1. hydroxylated α-Al₂O₃(0001) surface with 15.3 bridging OH groups per nm², Cl atom (in Cl3MoO; bonded to Mo; accepting an H bond from O; one of 3 alike) of the adsorbed product of the step O-H* + MoOCl4 → O-MoOCl3* + HCl, coverage = 0.73/nm2: r2SCAN ΔSCF on r2SCAN+rVV10 geometries (remark: not checked against measurements; the product may have lower forms) core-level Cl 2p3/2 binding-energy shift (relative to Cl bonded to Mo in gaseous MoOCl4) -3.74 eV, initial-state part of the Cl 2p3/2 shift (relative to Cl bonded to Mo in gaseous MoOCl4) -2.98 eV, final-state (screening) part of the Cl 2p3/2 shift (relative to Cl bonded to Mo in gaseous MoOCl4) -0.76 eV
2. α-cristobalite SiO2(101) with 4.9 single silanols per nm², Cl atom (in Cl2HHfO; bonded to Hf; one of 2 alike) of the adsorbed product of the step O-HfCl3* + H2O → O-HfCl2(OH)* + HCl (earlier: HfCl4 binds at O-H and loses Cl as HCl), coverage 0.61 per nm²: PBEsol ΔSCF on r2SCAN+rVV10 geometries (remark: not checked against measurements; the product may have lower forms) core-level Cl 2p3/2 binding-energy shift (relative to Cl bonded to Hf in gaseous HfCl4) -1.19 eV
3. Ir(111), with a quarter layer of O in fcc hollows (2×2), Cl atom (in Cl5W; bonded to W, and to Ir of the surface; one of 2 alike) of reacted WCl6 (split into Cl5W (on Ir and O) and Cl (on Ir)), coverage 0.98 per nm²: RPBE ΔSCF on r2SCAN+rVV10 geometries (remark: not checked against measurements; other products may be lower) core-level Cl 2p3/2 binding-energy shift (relative to Cl bonded to W in gaseous WCl6, after adding the adsorbate-free surface's work function) -1.85 eV
4. Ru(0001), with a quarter layer of O in hcp hollows (2×2), Cl atom (bonded to B, and to Ru of the surface) of intact adsorbed BCl3, coverage 0.99 per nm²: PBEsol ΔSCF on r2SCAN+rVV10 geometries (remark: not checked against measurements; at best metastable, as a reacted form is lower) core-level Cl 2p3/2 binding-energy shift (relative to Cl bonded to B in gaseous BCl3, after adding the adsorbate-free surface's work function) -2.54 eV
5. hydroxylated m-HfO₂(1̄11) with terminal and bridging OH coverages of 2.3 and 2.3 nm⁻², Cl atom (bonded to B; accepting an H bond from O) of intact adsorbed BCl3, coverage = 0.76/nm2: HSE06 ΔSCF on r2SCAN+rVV10 geometries (remark: not checked against measurements; a bond of the surface opens) core-level Cl 2p3/2 binding-energy shift (relative to Cl bonded to B in gaseous BCl3) -2.57 eV
6. bare Mo(110), Cl atom (bonded to 3 Mo of the surface; one of 4 alike) of reacted MoCl5 (split into ClMo (on Mo) and 4 × Cl (on Mo)), coverage 0.89 per nm²: r2SCAN ΔSCF on r2SCAN+rVV10 geometries (remark: not checked against measurements; other products may be lower) core-level Cl 2p3/2 binding-energy shift (relative to Cl bonded to H in gaseous HCl, after adding the adsorbate-free surface's work function) -3.40 eV, initial-state part of the Cl 2p3/2 shift (relative to Cl bonded to H in gaseous HCl, after adding the adsorbate-free surface's work function) 0.93 eV, final-state (screening) part of the Cl 2p3/2 shift (relative to Cl bonded to H in gaseous HCl, after adding the adsorbate-free surface's work function) -4.33 eV